rVV10 gives trigonal Pt<sub>4</sub>ZrSe<sub>8</sub>Te<sub>2</sub> [#156] (in the VPt<sub>4</sub>Se<sub>8</sub>Te<sub>2</sub> lattice) a density of states within about 0.4 eV of the Fermi level of 0.316 states/eV per atom, a shear modulus (Hill average) of 31.46 GPa, a Young's modulus (Hill average) of 80.33 GPa, an elastic constant C11 of 146.7 GPa, an elastic constant C12 of 50.30 GPa and an elastic constant C13 of 38.63 GPa.